DFT results

MgGaVO4 [Imma], (101) surface, ending in half a plane of O over Ga, from the bulk band edges
functional: HSE
EA: 3.83 eV